We ran DFT (PBEsol) on Ti3Co5Al2 in P4/mmm ((001) in-plane biaxial strain of -1.2%) and found that its lattice constant a is 2.873 Å, its lattice constant c is 14.56 Å, its density is 6.802 g/cm³, its mean distance to the nearest neighbour is 2.491 Å, its shortest distance from Ti to its first shell of neighbours is 2.472 Å and its longest distance from Ti to its first shell of neighbours is 3.059 Å.
We ran DFT (r2SCAN) on AuTaF6 in P4_2/mcm (fixed AgTaF6 cell) and found that its calculated band gap is 2.11 eV.
We ran hybrid DFT (HSE06) on PbMoSe3Te in Pm and found that its density of states within about 0.2 eV of the Fermi level is 0.363 states/eV per atom.
We ran hybrid DFT (HSE06) on Pb2HgS2Br2 in C2/m and found that its calculated smallest direct gap is 3.022 eV.